Simulation summary

compound & symmetry & theory & vibrational contribution to the free energy at 50 K [meV/atom] & vibrational contribution to the free energy at 100 K [meV/atom] & vibrational contribution to the free energy at 200 K [meV/atom] & vibrational contribution to the free energy at 298 K [meV/atom] & vibrational contribution to the free energy at 600 K [meV/atom] & vibrational contribution to the free energy at 1000 K [meV/atom] \\
\hline
BaTaF7 & Pa-3 & DFT-r2SCAN & 52 & 49 & 35 & 13 & -94 & -293 \\
monoclinic Sr$_4$GeN$_4$ & No. 14 & DFT-r2SCAN & 49 & 46 & 32 & 9 & -101 & -304 \\
tetragonal Cu$_2$ZnSnS$_4$ & No. 112 & DFT-r2SCAN & 36 & 32 & 14 & -14 & -141 & -370 \\
orthorhombic Ca$_2$PtO$_4$ & No. 65 & DFT-r2SCAN & 64 & 63 & 54 & 39 & -46 & -214 \\
monoclinic Ba$_3$MnSb$_2$O$_9$ & No. 15 & r2SCAN+U & 55 & 52 & 38 & 16 & -89 & -286 \\
monoclinic MnF$_4$ & No. 14 & r2SCAN+U+rVV10 & 65 & 63 & 53 & 35 & -55 & -231 \\
calcite-type InBO$_3$ & - & DFT-r2SCAN & 97 & 96 & 89 & 77 & 7 & -136 \\
Ca3P2 & C2/m & r2SCAN+rVV10 & 35 & 33 & 17 & -10 & -133 & -355 \\
monoclinic Eu(CH$_3$ON)$_2$(HCO$_2$)$_3$ & No. 5 & DFT-r2SCAN & 182 & 180 & 171 & 157 & 91 & -38 \\
rhombohedral AlCmO$_3$ & No. 167 & DFT-r2SCAN & 69 & 67 & 58 & 41 & -44 & -212 \\
hexagonal La$_3$AlVS$_7$ & No. 173 & DFT-r2SCAN & 38 & 35 & 19 & -7 & -129 & -349 \\
orthorhombic Sr$_3$MnAs$_3$ & No. 62 & r2SCAN+rVV10 & 23 & 17 & -7 & -43 & -197 & -460 \\
orthorhombic BiCu$_3$S$_4$ & No. 31 & DFT-r2SCAN & 31 & 26 & 5 & -26 & -166 & -410 \\
tetragonal Ag$_2$HgSiTe$_4$ & No. 121 & r2SCAN+rVV10 & 20 & 11 & -21 & -64 & -240 & -533 \\
Sc3PdAu2In3 & P-62m & DFT-r2SCAN & 24 & 19 & -5 & -41 & -192 & -453 \\
tetragonal In$_2$Te$_5$ & No. 87 & r2SCAN+rVV10 & 17 & 8 & -23 & -67 & -244 & -539 \\
CuAu-ordered InAlAs$_2$ & No. 115 & r2SCAN+rVV10 & 35 & 31 & 13 & -16 & -146 & -378 \\
orthorhombic Al$_2$SnO$_4$ & No. 40 & DFT-r2SCAN & 78 & 76 & 68 & 52 & -29 & -189 \\
cubic Rb$_2$MnCl$_6$ & No. 225 & r2SCAN+U+rVV10 & 28 & 23 & 0.0 & -34 & -181 & -435 \\
monoclinic Na$_2$C$_2$O$_4$N$_8$·3H$_2$O & No. 5 & DFT-r2SCAN & 158 & 156 & 148 & 135 & 69 & -63 \\
CaAgAsO4 & Cmcm & DFT-r2SCAN & 62 & 59 & 46 & 25 & -77 & -267 \\
tetragonal Ba$_5$Ho$_8$Mn$_4$O$_{21}$ & No. 87 & r2SCAN+U & 50 & 47 & 34 & 13 & -94 & -292 \\
Ca2AgRh3O8 & R3m & DFT-r2SCAN & 65 & 63 & 54 & 38 & -48 & -218 \\
rhombohedral ScRhF$_6$ & No. 148 & DFT-r2SCAN & 57 & 55 & 45 & 26 & -70 & -254 \\
Ba3ZnO4 & R-3c & DFT-r2SCAN & 38 & 34 & 16 & -13 & -141 & -369 \\
rhombohedral MgPt(BO$_3$)$_2$ & No. 148 & DFT-r2SCAN & 106 & 105 & 100 & 90 & 31 & -97 \\
orthorhombic Hg$_4$TeS$_3$ & No. 31 & r2SCAN+rVV10 & 20 & 10 & -23 & -68 & -248 & -546 \\
monoclinic K$_2$MnP$_2$S$_6$ & No. 14 & r2SCAN+rVV10 & 42 & 37 & 18 & -11 & -139 & -367 \\
Fe(C4H4N8)(SCN)2·2H2O & P-1 & r2SCAN+rVV10 & 175 & 174 & 168 & 158 & 104 & -9 \\
CaMg2WN4 & Pmn21 & DFT-r2SCAN & 74 & 73 & 65 & 51 & -28 & -187 \\
LaCu3O4 & Pm-3n & DFT-r2SCAN & 48 & 46 & 34 & 13 & -92 & -289 \\
monoclinic Ti$_2$VO$_5$ & No. 15 & r2SCAN+U & 71 & 70 & 63 & 50 & -26 & -182 \\